Calculated properties

A neutral Lu-on-Ru antisite defect (Lu_Ru) (site 1 of 2) in LuRu3C [Cmmm] (30-atom supercell, +2.4% in-plane biaxial strain, (110)-oriented in the ordered crystal's frame, pure-element reservoirs) was studied in PBEsol, where its E_f equals 0.17 eV.
Ni at the Cu position (Ni_Cu) in CoCuAl3 [P3m1] (substitution level 1/6) was studied in PBE, where its D(E) averaged from about 0.4 eV below to about 0.4 eV above EF equals 0.343 states/eV per atom.
Within PBE0@PBE, a two-dimensional crystal of In4TeSe2S [Pm] (2 ML) is found to have a theoretical electronic band gap of 2.22 eV.
Within PBEsol, K4NaCuSb2 [R-3m] is found to have a theoretical electronic band gap of 0.46 eV.
The (11-20) surface plane of CV2 [P-3m1] (5.7 Å thick film) was studied in PBEsol, where its net magnetic moment μ equals 0.24 μB per atom.
The (11-20) surface plane of GaAl4As3Sb2 [R3m] (6.3 Å thick film) was studied in LDA, where its valence band maximum below the vacuum level equals 5.19 eV.
PdCo2S4 [Fd-3m] was studied in r2SCAN, where its volume equals 15.5 Å3/atom.
N substituting for O (site 3 of 3) in Sn3GeO8 [Immm] (1 in 16) was studied in AM05 (remark: doubtful), where its net spin magnetic moment per cell equals 1 Bohr magnetons.